Calculated properties

compound  space group  system  method  remark  result  observed
TiCoB3  Cmcm  -  vdW-DF2  -  density of states within about 0.4 eV of the Fermi level 0.347 states/eV per atom  -
Ti$_{2}$Zn$_{3}$Rh$_{3}$  R$\bar{3}$m  superlattice with 2/2 periodicity  OFR2  -  density of states within about 0.4 eV of the Fermi level 0.607 states/eV per atom  -
Mo$_{3}$MnIn$_{2}$C$_{2}$  P3m1  -  r2SCAN  -  density of states within about 0.4 eV of the Fermi level 0.540 states/eV per atom; spin polarisation near the Fermi level -19.21 %; largest spin moment on one atom 2.497 μB  -
ordered YSi$_{1.5}$Ge$_{1.5}$  Amm2  superlattice with 1/1 periodicity  N12  -  density of states within about 0.4 eV of the Fermi level 0.323 states/eV per atom  -
MgCoPtSi$_{2}$  C2/m  superlattice with 1/1 periodicity  SCAN  -  density of states within about 0.4 eV of the Fermi level 0.467 states/eV per atom  -
HgGeSb$_{2}$  I$\bar{4}$2d  -  TPSS  -  density of states within about 0.4 eV of the Fermi level 0.117 states/eV per atom  -
TiRhNi$_{4}$  F$\bar{4}$3m  -  SOGGA  -  density of states within about 0.4 eV of the Fermi level 1.410 states/eV per atom  -
MnP-type IrSi  Pnma  -  vdW-DF3-opt1  -  density of states within about 0.4 eV of the Fermi level 0.448 states/eV per atom  -
USbSe  P4/nmm  -  LDA+SOC  -  density of states within about 0.4 eV of the Fermi level 1.883 states/eV per atom; largest spin moment on one atom 1.638 μB; largest orbital moment on one atom, in size 2.046 μB  ordered moment 1.5 μB (ZrSiS type, for U)
MnCu  Pmmm  superlattice with 1/1 periodicity  r2SCAN  -  density of states within about 0.4 eV of the Fermi level 0.871 states/eV per atom; spin polarisation near the Fermi level 0.22 %; largest spin moment on one atom 3.171 μB  -
MoFe$_{3}$  Cmcm  -  PBEsol  -  density of states within about 0.4 eV of the Fermi level 1.028 states/eV per atom; spin polarisation near the Fermi level -6.66 %; largest spin moment on one atom 2.317 μB  -
NbGeO$_{4}$  Cmmm  superlattice with 1/1 periodicity  PBEsol  -  density of states within about 0.4 eV of the Fermi level 0.212 states/eV per atom  -
Co4Pt2Al3Ga3  Pmmm  1 + 1 superlattice  r2SCAN  -  density of states within about 0.4 eV of the Fermi level 0.361 states/eV per atom  -
L12 TiPd$_{3}$  Pm$\bar{3}$m  -  MS-B86bl  doubtful: the average over energy may be far from the value at the Fermi level itself, and can even change the other way  density of states within about 0.4 eV of the Fermi level 0.711 states/eV per atom  -
CuAl2-type Cr$_{2}$B  -  -  LDA  -  density of states within about 0.4 eV of the Fermi level 0.842 states/eV per atom  -
ordered Mg$_{2.5}$Cd$_{2.5}$Y  Pmmm  superlattice with 1/1 periodicity  r²SCAN+rVV10  -  density of states within about 0.4 eV of the Fermi level 0.477 states/eV per atom  -
PdAu  P-3m1  3 + 3 superlattice  r²SCAN-L  -  density of states within about 0.4 eV of the Fermi level 0.806 states/eV per atom  -
ordered SnSSe$_{0.75}$Te$_{0.25}$  P3m1  -  LDA  -  density of states within about 0.4 eV of the Fermi level 0.175 states/eV per atom  -
Ti4NiPt  P4/nmm  2 + 2 superlattice  WC  -  density of states within about 0.4 eV of the Fermi level 0.837 states/eV per atom  -
NbVFe  P4/mmm  superlattice with 1/1 periodicity  r2SCAN  doubtful  density of states within about 0.4 eV of the Fermi level 0.626 states/eV per atom; spin polarisation near the Fermi level 5.78 %; shear modulus (Hill average) 76.99 GPa; Young's modulus (Hill average) 198.9 GPa; largest spin moment on one atom 2.509 μB; orbital moment of the most magnetic element 0.034 μB  -
Ti2C  P-3m1  -  r2SCAN  -  density of states within about 0.4 eV of the Fermi level 0.781 states/eV per atom  -
PbGe5  P21/m  -  r2SCAN  -  density of states within about 0.4 eV of the Fermi level 0.079 states/eV per atom  -
SrAuZn  Pnma  -  r²SCAN+SOC  -  density of states within about 0.4 eV of the Fermi level 0.538 states/eV per atom  -
Sc$_{3}$Sb$_{2}$Te  P$\bar{3}$m1  -  r²SCAN+SOC  -  density of states within about 0.4 eV of the Fermi level 0.428 states/eV per atom  -